Formula & Method & Valence band offset E$_v$(CuSbS$_2$) − E$_v$(K$_2$HgO$_2$) [eV] & Conduction band offset E$_c$(CuSbS$_2$) − E$_c$(K$_2$HgO$_2$) [eV] \\
\hline
CuSbS$_2$ (001)/K$_2$HgO$_2$ (001) interface & r2SCAN+rVV10 with HSE06 band edges & 0.173 & -1.47 \\